DFT results

Within r2SCAN meta-GGA, a Zn atom (neighbours O at 1.89, 1.95, 1.95 and 2.11 Å; nearest metal Zn at 2.81 Å; 2.24 Å from the defect) at an O vacancy (charge +2; the missing O was bonded to 1 Ga and 3 Zn; nearest metals Ga at 2.1 Å, Zn at 2.2 Å, Zn at 2.2 Å, Zn at 2.2 Å and Ga at 3.0 Å) in amorphous Ga-Zn oxide (Ga:Zn = 1:1) (remark: not checked against measurements; a learned potential made the glass; includes a lasting rearrangement of the glass; without the cell's charged background, about 0.2 eV higher per unit of positive charge; with the core hole its sign may differ) is found to have an initial-state Zn 1s core-level binding energy shift relative to the Zn average in the defect-free film of 0.16 eV and a Zn 1s binding energy shift without final-state effects, relative to the same atom in the absence of the defect of 0.42 eV.

Ruddlesden-Popper Ca3Sn2O7 (stress-free, space group Cmc21, the ideal Ruddlesden-Popper cell's axes a ≤ b, single domain at 0 K and fixed strain) was studied in r2SCAN+rVV10 with PBEsol's Born charges and ε∞ (remark: not checked against measurements), where its relative permittivity εr in the c direction from the D–E chord between ±1 MV/cm equals 13.4, its induced polarization along c at 1 MV/cm equals 1.09 μC cm⁻² and its stored energy density U under an electric field of 1 MV/cm along c equals 0.55 J/cm³.

Within CCSD(T)//ωB97X-D3(BJ), the gas-phase negative-ion formation process GeI + e⁻ → I + Ge⁻ (remark: not checked against measurements) is found to have a thermochemical reaction threshold ΔE(0 K) of 1.50 eV.

Within rev-vdW-DF2, the reaction BHF* → BH* + F* on Mo(321) (remark: not checked against measurements) is found to have a surface reaction energy ΔE, each adsorbate in its own cell of -0.82 eV.